Relaxed structures from a DFT study of these cases:
- solid Co(C17H23)2 (C17H23 has SMILES CC(C)(C)c1c[c-](C(C)(C)C)c2ccccc12); molecular crystal
- gaseous Co(C17H23)2 (C17H23 has SMILES CC(C)(C)c1c[c-](C(C)(C)C)c2ccccc12)

They can include metastable forms, forms that only their symmetry keeps from distorting, and reference structures, such as a clean host or a free molecule. Many lattices were held, and may come from another functional.

The crystal (Co(C17H23)2, net moment 4 μB), relaxed in rev-vdW-DF2 with the lattice free:
{"group": "P2_1/c", "cell": {"a": 18.059, "b": 9.617, "c": 17.729, "beta": 117.41}, "sites": [["C", "4e", 0.0123, 0.2106, 0.7804], ["C", "4e", 0.043, 0.1439, 0.9288], ["C", "4e", 0.048, 0.6269, 0.9466], ["C", "4e", 0.0523, 0.0123, 0.4318], ["C", "4e", 0.0825, 0.1765, 0.8702], ["C", "4e", 0.1152, 0.7186, 0.9604], ["C", "4e", 0.124, 0.0664, 0.4276], ["C", "4e", 0.1296, 0.0472, 0.8644], ["C", "4e", 0.1335, 0.1061, 0.1605], ["C", "4e", 0.1412, 0.1998, 0.4023], ["C", "4e", 0.164, 0.5027, 0.6299], ["C", "4e", 0.1644, 0.2411, 0.1669], ["C", "4e", 0.1864, 0.6711, 0.9593], ["C", "4e", 0.1903, 0.5838, 0.1703], ["C", "4e", 0.193, 0.5278, 0.9413], ["C", "4e", 0.2196, 0.1842, 0.4003], ["C", "4e", 0.2269, 0.0204, 0.1065], ["C", "4e", 0.2286, 0.2327, 0.6449], ["C", "4e", 0.2519, 0.0459, 0.4227], ["C", "4e", 0.2609, 0.1547, 0.115], ["C", "4e", 0.2777, 0.1079, 0.6507], ["C", "4e", 0.2783, 0.5257, 0.1968], ["C", "4e", 0.2898, 0.632, 0.8447], ["C", "4e", 0.3199, 0.0104, 0.7925], ["C", "4e", 0.3243, 0.5161, 0.9124], ["C", "4e", 0.3295, 0.6388, 0.1807], ["C", "4e", 0.3316, 0.2077, 0.1043], ["C", "4e", 0.3447, 0.1515, 0.6342], ["C", "4e", 0.3639, 0.0937, 0.3789], ["C", "4e", 0.3651, 0.0258, 0.0187], ["C", "4e", 0.3918, 0.5797, 0.9954], ["C", "4e", 0.3983, 0.1166, 0.0991], ["C", "4e", 0.4336, 0.0211, 0.1784], ["C", "4e", 0.4703, 0.2054, 0.1022], ["Co", "4e", 0.2382, 0.1551, 0.5237], ["H", "4e", 0.0005, 0.5795, 0.0799], ["H", "4e", 0.008, 0.169, 0.5528], ["H", "4e", 0.0083, 0.716, 0.5818], ["H", "4e", 0.0164, 0.0383, 0.9165], ["H", "4e", 0.023, 0.6967, 0.2184], ["H", "4e", 0.0319, 0.6227, 0.7448], ["H", "4e", 0.0376, 0.2301, 0.7354], ["H", "4e", 0.0859, 0.0852, 0.1808], ["H", "4e", 0.0865, 0.5417, 0.3398], ["H", "4e", 0.0892, 0.15, 0.996], ["H", "4e", 0.1094, 0.6713, 0.472], ["H", "4e", 0.1386, 0.6073, 0.6247], ["H", "4e", 0.1397, 0.1766, 0.6912], ["H", "4e", 0.1541, 0.5186, 0.1923], ["H", "4e", 0.155, 0.5936, 0.1009], ["H", "4e", 0.1574, 0.0639, 0.8213], ["H", "4e", 0.1799, 0.019, 0.9274], ["H", "4e", 0.1953, 0.6875, 0.1988], ["H", "4e", 0.2362, 0.7441, 0.9684], ["H", "4e", 0.2407, 0.5909, 0.7845], ["H", "4e", 0.249, 0.2343, 0.881], ["H", "4e", 0.2503, 0.5667, 0.5842], ["H", "4e", 0.2635, 0.7194, 0.8647], ["H", "4e", 0.2841, 0.0918, 0.8051], ["H", "4e", 0.3024, 0.6623, 0.1124], ["H", "4e", 0.3123, 0.5397, 0.5114], ["H", "4e", 0.3184, 0.1316, 0.3157], ["H", "4e", 0.3227, 0.5818, 0.3306], ["H", "4e", 0.329, 0.735, 0.2142], ["H", "4e", 0.3407, 0.6727, 0.833], ["H", "4e", 0.3443, 0.0905, 0.9614], ["H", "4e", 0.3656, 0.6575, 0.022], ["H", "4e", 0.3838, 0.0499, 0.8141], ["H", "4e", 0.3861, 0.5505, 0.6783], ["H", "4e", 0.3878, 0.184, 0.4218], ["H", "4e", 0.395, 0.6078, 0.2035], ["H", "4e", 0.3976, 0.0873, 0.6432], ["H", "4e", 0.4151, 0.5437, 0.5216], ["H", "4e", 0.4167, 0.0474, 0.3728], ["H", "4e", 0.4228, 0.0005, 0.5441], ["H", "4e", 0.4397, 0.6317, 0.9832], ["H", "4e", 0.4478, 0.2183, 0.5501], ["H", "4e", 0.4572, 0.0838, 0.2371], ["H", "4e", 0.4835, 0.6383, 0.4044], ["H", "4e", 0.4856, 0.5417, 0.6804], ["H", "4e", 0.4971, 0.7381, 0.8371]]}

A free molecule (34 C, 1 Co and 46 H atoms, net moment 1 μB), relaxed in rev-vdW-DF2:
81
pbc="F F F"
H 2.522 1.224 -4.27
H 2.464 3.367 -3.002
H -1.92 -2.933 -3.924
H -2.118 -4.398 -1.929
H 2.133 -0.923 -3.151
H 1.979 3.407 -0.596
H -1.639 -0.494 -3.683
H -2.006 -3.453 0.35
H 0.617 -2.843 -2
H 1.697 -4.239 -1.763
H 2.301 -2.8 -2.592
H 4.141 -2.09 -1.085
H 3.962 -3.759 -0.473
H 4.014 -2.386 0.669
H 1.813 -3.146 1.698
H 0.388 -3.399 0.65
H 1.784 -4.504 0.555
H 4.021 1.779 2.053
H 3.407 3.221 2.91
H 3.358 3.146 1.13
H 0.814 0.623 3.605
H 1.85 1.883 4.315
H 2.587 0.437 3.583
H 0.763 3.576 1.187
H 0.95 3.728 2.95
H -0.239 2.587 2.267
H -0.162 1.771 -3.137
H -1.213 3.116 -3.646
H -1.719 1.448 -3.942
H -3.797 1.263 -2.6
H -3.697 3.044 -2.694
H -3.978 2.244 -1.121
H -2.008 3.465 -0.124
H -1.714 4.259 -1.684
H -0.399 3.353 -0.891
H -0.202 -1.664 2.991
H -1.15 -2.946 2.209
H -1.602 -2.377 3.832
H -1.185 0.733 3.237
H -2.926 0.959 2.928
H -2.387 -0.116 4.237
H -4.269 -0.782 1.757
H -3.944 -1.785 3.198
H -3.651 -2.439 1.565
H 1.587 -1.033 2.016
H -1.9 1.674 1.029
C 2.321 1.202 -3.197
C 2.28 2.43 -2.471
C -1.876 -2.493 -2.926
C -1.985 -3.322 -1.798
C 2.101 -0.002 -2.572
C 1.997 2.455 -1.129
C -1.724 -1.113 -2.792
C -1.919 -2.79 -0.512
C 1.65 -3.138 -1.773
C 3.652 -2.712 -0.319
C 1.485 -3.453 0.694
C 3.239 2.554 2.048
C 1.764 1.163 3.485
C 0.766 3.014 2.131
C -1.205 2.099 -3.221
C -3.44 2.165 -2.079
C -1.481 3.365 -1.085
C -1.219 -2.056 2.849
C -2.158 0.223 3.215
C -3.588 -1.534 2.186
C 2.113 -2.589 -0.411
C 1.837 1.908 2.142
C -1.911 2.105 -1.853
C -2.145 -0.98 2.259
C 1.645 -0.488 1.078
C -1.787 0.803 0.39
C 1.872 -0.04 -1.162
C 1.796 1.227 -0.422
C -1.704 -0.54 -1.505
C -1.779 -1.398 -0.345
C 1.777 -1.119 -0.21
C 1.683 0.937 0.981
C -1.648 0.849 -1.033
C -1.754 -0.551 0.85
Co 0.017 0.017 -0.11
